DFT results

PBE0-D3(BJ) predicts that the gas-phase reaction Ti(iPr)Cl3 → TiCl3 + iPr has a Ti-C distance to the leaving ligand in the reactant of 2.029 Å, a total Wiberg-Mayer bond order to the leaving ligand of 0.90, a relaxed force constant of the bond that breaks of 196 N/m, a Bader charge on the leaving ligand in the reactant of -0.26 e and an electronic dissociation energy to unrelaxed fragments of 237 kJ/mol.
PBE0-D3(BJ) gives the gas-phase reaction Ti(NMe2)3(dmp) → Ti(NMe2)3 + dmp (dmp: 3-dimethylaminopropyl) a Ti-C distance to the leaving ligand in the reactant of 2.134 Å, a Ti-N distance to the leaving ligand in the reactant of 2.515 Å, a total Wiberg-Mayer bond order to the leaving ligand of 0.97, a Bader charge on the leaving ligand in the reactant of -0.48 e and an electronic dissociation energy to unrelaxed fragments of 375 kJ/mol.
PBE0-D3(BJ) gives the gas-phase reaction TiCl3(dmp) → TiCl3 + dmp (dmp: 3-dimethylaminopropyl) a Ti-C distance to the leaving ligand in the reactant of 2.091 Å, a Ti-N distance to the leaving ligand in the reactant of 2.310 Å, a total Wiberg-Mayer bond order to the leaving ligand of 1.18, a Bader charge on the leaving ligand in the reactant of -0.25 e and an electronic dissociation energy to unrelaxed fragments of 377 kJ/mol.
PBE0-D3(BJ) predicts that the gas-phase reaction TiCpEt3 → TiCpEt2 + Et has a Ti-C distance to the leaving ligand in the reactant of 2.094 Å, a total Wiberg-Mayer bond order to the leaving ligand of 0.81, a relaxed force constant of the bond that breaks of 169 N/m, a Bader charge on the leaving ligand in the reactant of -0.48 e and an electronic dissociation energy to unrelaxed fragments of 281 kJ/mol.
PBE0-D3(BJ) gives the gas-phase reaction TiMe3 → TiMe2 + Me a Ti-C distance to the leaving ligand in the reactant of 2.082 Å, a total Wiberg-Mayer bond order to the leaving ligand of 0.86, a relaxed force constant of the bond that breaks of 181 N/m, a Bader charge on the leaving ligand in the reactant of -0.55 e and an electronic dissociation energy to unrelaxed fragments of 307 kJ/mol.